First-principles data

Compound & System & Theory & Remark & ⟨dNN⟩ around Cl [Å] & Shortest bond length around Cl [Å] & Longest bond length around Cl [Å] & Magnitude of the Cl off-centring from the lattice site [Å] & Mean bond distance between the atom to be replaced and its first neighbours in the perfect host crystal [Å] & Mean linear eigenstrain of the cell [%] \\
\hline
Zn2SnO4 (P4122) with 3.12% Cl substitution for O (1.5×10²¹ cm⁻³) & periodic array of neutral dopants, site beside 3 Zn and 1 Sn, at the undoped r2SCAN lattice, site symmetry 1 & DFT-r2SCAN & not checked against measurements & 2.431 & 2.348 & 2.490 & 0.33 & 2.042 & 0.833 \\